Calculated properties

| compound | system | theory | remark | result |
|---|---|---|---|---|
| InP(100)-(2×2), ending in P dimers with one H each | etch step *In + *PH2 + HF(g) → *In-F + PH3(g) (HF turning PH2 into PH3; once the site has reacted with 1 HF), 1.39 nm² cell | rev-vdW-DF2//r2SCAN+rVV10 | not checked against measurements; the product is barely a minimum | reaction energy to the adsorbed products, referenced to the separated reactants, excluding desorption -0.02 eV |
| dissociation of adsorbed Mo(C6H6) into Mo* and C6H6* on Mo(110) | - | RPBE//rev-vdW-DF2 | this method puts whole depositions too far uphill | energy change of the surface reaction, each species adsorbed on its own -0.11 eV |
| dissociation of adsorbed SiCl2CH2CHCH2 into adsorbed SiClCH2CHCH2 and Cl on the Co/Si-terminated CoSi(100) surface | - | optB88-vdW//rev-vdW-DF2 | not checked against measurements | energy change of the surface reaction, each species adsorbed on its own 0.13 eV |
| reaction TiCpN* + H* → TiN* + CpH* on N/Ti-terminated TiN(100) | - | RPBE//rev-vdW-DF2 | this method puts whole depositions too far uphill | energy change of the surface reaction, each species adsorbed on its own 1.98 eV |
| otherwise clean Si(001)-2×1, with its top layer of Ge | reaction SiHCl* → SiH* + Cl* (decomposition of an adsorbed fragment; the group's Cl moves to a surface Ge atom that is three or more bonds from its site) bridging neighbouring atoms of two dimers in one row (Ge and Ge), 2.36 nm² cell | rev-vdW-DF2//r2SCAN+rVV10 | not checked against measurements; a state with two lone dangling bonds may have a lower, spin-polarized form; the initial surface has a lower form | energy of reaction -0.07 eV |
| a-HfO2 slab with 6.7 surface OH per nm² | reaction OH* + triazole → C2H2N3* + H2O (triazole = 1,2,4-triazole), simulation cell cross-section 1.19 nm² | optB88-vdW//r2SCAN+rVV10 | not checked against measurements; one patch of a glass that a learned potential made | adsorbed-product state energy with respect to the isolated reactants -0.81 eV; reaction energy from the separated reactants to the separated products -0.11 eV; desorption energy of the gaseous by-product 0.70 eV |
| Langmuir–Hinshelwood step RuF* + H* → Ru* + HF* on Al-terminated RuAl(100) | - | r2SCAN+rVV10//rev-vdW-DF2 | this method puts whole depositions too far uphill | energy change of the surface reaction, each species adsorbed on its own 1.06 eV |
| AlCl3F(ads) → AlCl3(ads) + F(ads) on Al-terminated γ-TiAl(110) | - | optB88-vdW//rev-vdW-DF2 | this method puts whole depositions too far uphill | energy change of the surface reaction, each species adsorbed on its own 0.04 eV |
| reaction CH2C(C)CH2* + O* → CH2C(C)CH* + OH* on the Ru(0001) surface | - | r2SCAN+rVV10//rev-vdW-DF2 | not checked against measurements | energy change of the surface reaction, each species adsorbed on its own 0.87 eV |
| clean tungsten (110) surface | reaction Al(iBu)3 → C12H26Al* + H* (by C-H scission; Al(iBu)3 = triisobutylaluminium), simulation cell cross-section 1.48 nm² | optB88-vdW//r2SCAN+rVV10 | not checked against measurements | energy of the adsorbed products relative to the separated reactants, with surface annealing -3.40 eV |
| protonation of adsorbed acac by CH3CH2OH* to form Hacac* and CH3CH2O* on Ir(111) | Hacac: acetylacetone (enol), acac: acetylacetonate | optB88-vdW//rev-vdW-DF2 | not checked against measurements | energy change of the surface reaction, each species adsorbed on its own 0.23 eV |
| CCO(ads) → C2(ads) + O(ads) on the Rh(211) surface | - | optB88-vdW//rev-vdW-DF2 | not checked against measurements | energy change of the surface reaction, each species adsorbed on its own 0.08 eV |
| Si(100) 2×1 with both atoms of every dimer bearing one F | etch step (*Si)2(*SiF)GeF → the surface without it + GeF2(g) (GeF2 leaving, with its neighbour's F; Ge in place of the reacting Si atom), 1.18 nm^2 surface supercell | HSE06-D3(BJ)//r2SCAN+rVV10 | r2SCAN+rVV10 missed its lab check on desorption; for the first to leave a perfect terrace | reaction energy to the separated products 4.92 eV; product desorption energy 0.81 eV |
| the reaction CHOH* → CH* + OH* on Mo/N-terminated β-Mo2N(001) | - | rev-vdW-DF2 | not checked against measurements; the program warned about an electronic state | energy change of the surface reaction, each species adsorbed on its own -1.72 eV |
| clean platinum (111) surface | reaction HfCp2Me2 → Hf(C5H5)2Me* + Me* (HfCp2Me2 = bis(cyclopentadienyl)dimethylhafnium), simulation cell cross-section 1.07 nm² | rev-vdW-DF2//r2SCAN+rVV10 | not checked against measurements; its electronic state is in doubt | adsorbed-product state energy with respect to the isolated reactants -2.67 eV |
| a-SiO2 slab with 4.1 surface OH per nm² | reaction [C2H3O2]* + MoO2Br2 → Br* + [C2H3O2]MoO2Br at a full inhibitor layer of acetic acid (bound by AcOH + OH* → C2H3O2* + H2O; 3.4 per nm²), simulation cell cross-section 1.45 nm² | optB88-vdW//r2SCAN+rVV10 | not checked against measurements; one patch of a glass that a learned potential made; the by-product is still bonded; the slab has a lower form | ΔE (separated reactants → intermediate with by-product still attached) 0.50 eV |
| CH3NH* → CH2NH* + H* on the Sc/Si-terminated ScSi(010) surface (lattice constants c < a < b) | - | RPBE//rev-vdW-DF2 | not checked against measurements | energy change of the surface reaction, each species adsorbed on its own 0.72 eV |
| CH2OH* dissociation into CH2* and OH* on Co(0001) | - | rev-vdW-DF2 | not checked against measurements | energy change of the surface reaction, each species adsorbed on its own -0.91 eV |
| amorphous phosphosilicate with a 1:8 phosphorus-to-silicon atom ratio (represented by Si32P4O74) | reaction P-O + H2O → P-OH + H-O of one molecule with one P-O bond, lowest-lying among such bonds considered | rev-vdW-DF2 on r2SCAN+rVV10 geometries | the same calculation in r2SCAN+rVV10 missed its lab check on reaction energies; the glass is a bond-switching model | reaction energy relative to the gas-phase molecule and the pristine glass (negative = exothermic) -0.70 eV |
| dissociation of adsorbed SiClF2 into adsorbed SiClF and F on Si/Ti-terminated C54 TiSi2(131) (a < b < c setting) | - | optB88-vdW//rev-vdW-DF2 | not checked against measurements | energy change of the surface reaction, each species adsorbed on its own -0.50 eV |
| amorphous Si3N4 with 4.3 NH2 and 4.3 NH per nm² | reaction C2H7ClNSi* + H* → C2H8ClNSi at a full inhibitor layer of dichlorodimethylsilane (bound by SiMe2Cl2 + H* → SiC2H6Cl* + HCl; 2.6 per nm²), 1.16 nm² cell | rev-vdW-DF2//r2SCAN+rVV10 | r2SCAN+rVV10 missed its lab check on layers' densities and losses; its edge-sharing tetrahedra may be unusually reactive; one patch of a glass that a learned potential made; the slab has a lower form | reaction energy to the separated products 3.16 eV |
| reaction cyclo[CH(Si)CHCHCHCH]* → (Cp)* + Si* on Si-terminated tetragonal MoSi2(112) | - | r2SCAN+rVV10//rev-vdW-DF2 | not checked against measurements; the surface itself rearranges | energy change of the surface reaction, each species adsorbed on its own -0.03 eV |
| the reaction SiClN(C(CH3)(NCH3))(CH3)* → SiN(C(CH3)(NCH3))(CH3)* + Cl* on Si-terminated CoSi2(111) | - | rev-vdW-DF2 | not checked against measurements | energy change of the surface reaction, each species adsorbed on its own 0.00 eV |
| w-CoO(0001) with a bridging OH density of 5.7 × 10¹⁴ cm⁻² (Co native oxide model) | reaction SiMe3(NMe2) → SiMe3* + NMe2* (SiMe3(NMe2) = (dimethylamino)trimethylsilane), simulation cell cross-section 1.40 nm² | r2SCAN+rVV10 | not checked against measurements | adsorbed-product state energy with respect to the isolated reactants -1.03 eV |